We ran B3LYP-D4/C-PCM on the aqueous oxidation of the Si-Si bond of SiH2(OH)-SiH3 (a cluster model of silicon) by H2SO5 (3 further explicit waters, etchant at 1 mol/L, its parts already together, multistep oxidation) (remark: this method missed its lab check) and found that its Gibbs free energy increase at 25 °C between the two points that define the ωB97M-V barrier is 69.7 kJ mol⁻¹.

We ran B3LYP-D4/C-PCM on the aqueous cleavage of the Si-C bond of SiF3-C6H5 (a cluster model of a low-k film, as made or after a plasma) by HF2⁻ (3 further explicit waters, etchant at 1 mol/L, associative path) (remark: this method missed its lab check) and found that its Gibbs free energy increase at 25 °C between the two points that define the ωB97M-V barrier is 91.3 kJ mol⁻¹.

We ran B3LYP-D4/C-PCM on HF-induced splitting of Al(OH)2(H2O)-PH2 (AlP model cluster) at its Al–P bond under aqueous conditions (1 M etchant, 3 more waters treated explicitly, bond from the metal to the incoming group forms first) (remark: this method missed its lab check; the metal has fewer neighbors than in many solids, so may react far more easily than its film; the metal may hold too few waters; ωB97M-V's barriers on metals are below measured ones) and found that its Gibbs free energy increase at 25 °C between the two points that define the ωB97M-V barrier is 33.2 kJ mol⁻¹.

We ran B3LYP-D4/C-PCM on the aqueous oxidation of the Si-Si bond of SiH(OSiH3)2-SiH3 (a cluster model of silicon's native oxide) by ClO⁻ (microsolvated by 3 additional H2O, c(etchant) = 1 mol/L, oxidation in multiple steps) (remark: this method missed its lab check; only the oxidant's O transfer was searched, and its Cl transfer may be much faster) and found that its Gibbs free energy increase at 25 °C between the two points that define the ωB97M-V barrier is 42.3 kJ mol⁻¹.

We ran B3LYP-D4/C-PCM on hydrolytic cleavage of the silicon–nitrogen bond of the SiCN model compound Si(NH2)3-NHSi(CH3)3 facilitated by aqueous H3PO4 (associative attack at 1 molar etchant, with 3 more water molecules included explicitly) (remark: this method missed its lab check; probably overstates the barrier, as another protonated group would leave first; another of the molecules may react from a side branch more easily; rough, as its top isn't a saddle; ωB97M-V's Si-N barriers are far below those from measured etch rates) and found that its Gibbs free energy increase at 25 °C between the two points that define the ωB97M-V barrier is 35.0 kJ mol⁻¹.

When the aqueous cleavage of the Ti-O bond of Ti(OSiH3)2(OH)-OSiH3 (a cluster model of a silicate of Ti) by H3PO4 (3 further explicit waters, etchant at 1 mol/L, a path on which the metal first binds the new group) is calculated with B3LYP-D4/C-PCM (remark: this method missed its lab check; rough, as its top isn't a saddle; the metal has fewer neighbors than in many solids, so may react far more easily than its film; the metal may hold too few waters; ωB97M-V's barriers on metals are below measured ones; forms with a further bridge, which can be much lower, were left out), the Gibbs free energy increase at 25 °C between the two points that define the ωB97M-V barrier is 26.9 kJ mol⁻¹.

We ran B3LYP-D4/C-PCM on the aqueous cleavage of the Zr-O bond of Zr(OSiH3)2(OH)-OSiH3 (a cluster model of a silicate of Zr) by HF with H3O⁺ (3 further explicit waters, etchant at 1 mol/L, its parts already together, a path on which the metal first binds the new group) (remark: this method missed its lab check; the metal has fewer neighbors than in many solids, so may react far more easily than its film; the metal may hold too few waters; ωB97M-V's barriers on metals are below measured ones; forms with a further bridge, which can be much lower, were left out) and found that its Gibbs free energy increase at 25 °C between the two points that define the ωB97M-V barrier is 55.7 kJ mol⁻¹.

When water attack on the SiF2-NH Si-N bond of the cyclic silicon nitride cluster SiF2NH(SiH2NH) in aqueous solution (3 additional explicit water molecules, pure water, associative mechanism) is calculated with B3LYP-D4/C-PCM (remark: this method missed its lab check; ωB97M-V's Si-N barriers are far below those from measured etch rates), the Gibbs free energy increase at 25 °C between the two points that define the ωB97M-V barrier is 20.0 kJ mol⁻¹.

When neutral aqueous hydrolysis of Si(OSiH3)F2–OSiH3 (a cluster mimicking SiO2) at the Si–O bond (no further explicit waters, etchant at 1 mol/L, direct path with no adduct) is calculated with B3LYP-D4/C-PCM (remark: this method missed its lab check), the Gibbs free energy increase at 25 °C between the two points that define the ωB97M-V barrier is 136.7 kJ mol⁻¹.

When aqueous-phase rupture of the Ge–N linkage in GeF3-NHGe(OH)3, a molecular model of surface-oxidised germanium nitride, by water alone (3 additional explicit water molecules, pure water, associative mechanism) is calculated with B3LYP-D4/C-PCM (remark: this method missed its lab check), the Gibbs free energy increase at 25 °C between the two points that define the ωB97M-V barrier is 43.9 kJ mol⁻¹.

When H2O2/F⁻ oxidation of the Ge-Ge bond in GeH(GeH3)2-GeH3, a cluster model of germanium, in water (3 extra explicit H2O, preassociated etchant at 1 mol/L, concerted oxidation) is calculated with B3LYP-D4/C-PCM (remark: this method missed its lab check; ωB97M-V's barriers for Ge and SiGe are far above those from measured etch rates), the Gibbs free energy increase at 25 °C between the two points that define the ωB97M-V barrier is 152.7 kJ mol⁻¹.

We ran B3LYP-D4/C-PCM on the aqueous cleavage of the Sc-N bond of Sc(OH)F(H2O)-NHSc(OH)2(H2O) (a cluster model of ScN) by OH⁻ (3 further explicit waters, etchant at 1 mol/L, hydrolysis) (remark: this method missed its lab check; the metal has fewer neighbors than in many solids, so may react far more easily than its film; the metal may hold too few waters; ωB97M-V's barriers on metals are below measured ones; forms with a further bridge, which can be much lower, were left out) and found that its Gibbs free energy increase at 25 °C between the two points that define the ωB97M-V barrier is 52.2 kJ mol⁻¹.

When Ti(OSiH3)2(OH)-OSiH3 (cluster model of titanium silicate) undergoing acid hydrolysis of its Ti-O bond by H3O⁺ in water (hydrolysis in 1 M etchant with 3 extra explicit solvent waters) is calculated with B3LYP-D4/C-PCM (remark: this method missed its lab check; the metal has fewer neighbors than in many solids, so may react far more easily than its film; the metal may hold too few waters; ωB97M-V's barriers on metals are below measured ones; forms with a further bridge, which can be much lower, were left out), the Gibbs free energy increase at 25 °C between the two points that define the ωB97M-V barrier is 45.9 kJ mol⁻¹.

When the aqueous-phase reaction SiH3-SiH3 + NH2O⁻ (Si–Si cleavage, Si cluster model) (associative attack at 1 molar etchant, with 3 more water molecules included explicitly) is calculated with B3LYP-D4/C-PCM (remark: this method missed its lab check), the Gibbs free energy increase at 25 °C between the two points that define the ωB97M-V barrier is 64.0 kJ mol⁻¹.

We ran B3LYP-D4/C-PCM on Ge–Si bond cleavage in GeH2(SiH3)-SiH3 (a cluster model of SiGe) by HF2⁻ in aqueous solution (2 additional explicit water molecules, 1 M etchant, direct pathway without adduct formation) (remark: this method missed its lab check; ωB97M-V's barriers for Ge and SiGe are far above those from measured etch rates) and found that its Gibbs free energy increase at 25 °C between the two points that define the ωB97M-V barrier is 167.1 kJ mol⁻¹.

When Si–Ge bond cleavage in Si(GeH3)3-GeH3 (SiGe cluster model) by HF2⁻ and NH4⁺ in aqueous solution (3 additional explicit water molecules, 1 M preassociated etchant, direct pathway without adduct formation) is calculated with B3LYP-D4/C-PCM (remark: this method missed its lab check; ωB97M-V's barriers for Ge and SiGe are far above those from measured etch rates), the Gibbs free energy increase at 25 °C between the two points that define the ωB97M-V barrier is 133.9 kJ mol⁻¹.

We ran B3LYP-D4/C-PCM on Si–Ge bond cleavage in SiH2(GeH3)-GeH3 (a cluster model of SiGe) by OH⁻ in aqueous solution (associative attack at 1 molar etchant, with 4 more water molecules included explicitly) (remark: this method missed its lab check; ωB97M-V's barriers for Ge and SiGe are far above those from measured etch rates) and found that its Gibbs free energy increase at 25 °C between the two points that define the ωB97M-V barrier is 62.9 kJ mol⁻¹.

We ran B3LYP-D4/C-PCM on Zr–O bond rupture upon OH⁻ attack on the Zr-silicate model compound ZrF3-OSi(OH)3 in aqueous media (hydrolysis in 1 M etchant with 3 extra explicit solvent waters) (remark: this method missed its lab check; the metal has fewer neighbors than in many solids, so may react far more easily than its film; the metal may hold too few waters; ωB97M-V's barriers on metals are below measured ones; forms with a further bridge, which can be much lower, were left out) and found that its Gibbs free energy increase at 25 °C between the two points that define the ωB97M-V barrier is 51.0 kJ mol⁻¹.

We ran B3LYP-D4/C-PCM on Hf-N bond rupture in Hf(NH2)3-NHHf(NH2)3 (model cluster of a nitrogen-rich hafnium nitride) by H3PO4 in aqueous solution (1 M etchant, 3 more waters treated explicitly, bond from the metal to the incoming group forms first) (remark: this method missed its lab check; the metal has fewer neighbors than in many solids, so may react far more easily than its film; the metal may hold too few waters; ωB97M-V's barriers on metals are below measured ones; forms with a further bridge, which can be much lower, were left out) and found that its Gibbs free energy increase at 25 °C between the two points that define the ωB97M-V barrier is 63.0 kJ mol⁻¹.

We ran B3LYP-D4/C-PCM on the attack of aqueous H3PO4 that severs the Zn–O bond of Zn(OH)(H2O)2–OSn(OH)3 (a molecular model of indium, gallium, zinc or tin oxides such as IGZO or ITO) (1 M etchant, 3 more waters treated explicitly, bond from the metal to the incoming group forms first) (remark: this method missed its lab check; the metal has fewer neighbors than in many solids, so may react far more easily than its film; the metal may hold too few waters; ωB97M-V's barriers on metals are below measured ones; forms with a further bridge, which can be much lower, were left out) and found that its Gibbs free energy increase at 25 °C between the two points that define the ωB97M-V barrier is 15.2 kJ mol⁻¹.

We ran B3LYP-D4/C-PCM on Al–As bond cleavage in Al(OH)2(H2O)-AsH2 (a cluster model of AlAs) by OH⁻ in aqueous solution (hydrolysis in 1 M etchant with 3 extra explicit solvent waters) (remark: this method missed its lab check; the metal has fewer neighbors than in many solids, so may react far more easily than its film; the metal may hold too few waters; ωB97M-V's barriers on metals are below measured ones) and found that its Gibbs free energy increase at 25 °C between the two points that define the ωB97M-V barrier is 35.2 kJ mol⁻¹.

We ran B3LYP-D4/C-PCM on the aqueous cleavage of the Ta-O bond of TaO(OH)2-OTaO(OH)2 (a cluster model of Ta2O5) by H3PO4 (6 further explicit waters, etchant at 1 mol/L, a path on which the metal first binds the new group) (remark: this method missed its lab check; the metal has fewer neighbors than in many solids, so may react far more easily than its film; the metal may hold too few waters; ωB97M-V's barriers on metals are below measured ones; forms with a further bridge, which can be much lower, were left out) and found that its Gibbs free energy increase at 25 °C between the two points that define the ωB97M-V barrier is 72.0 kJ mol⁻¹.

We ran B3LYP-D4/C-PCM on neutral aqueous hydrolysis of AlCl2(H2O)–NH2 (a cluster mimicking AlN) at the Al–N bond (microsolvated by 3 additional waters, hydrolysis in pure water) (remark: this method missed its lab check; the metal has fewer neighbors than in many solids, so may react far more easily than its film; the metal may hold too few waters; ωB97M-V's barriers on metals are below measured ones) and found that its Gibbs free energy increase at 25 °C between the two points that define the ωB97M-V barrier is 24.1 kJ mol⁻¹.

When the aqueous oxidation of the Si-Si bond of SiH2-SiH2 in the ring SiH2(SiH2)5 (a cluster model of amorphous silicon) by peracetic acid (etchant conc. 1 M, single-step oxidation, 3 added explicit H₂O) is calculated with B3LYP-D4/C-PCM (remark: this method missed its lab check), the Gibbs free energy increase at 25 °C between the two points that define the ωB97M-V barrier is 111.0 kJ mol⁻¹.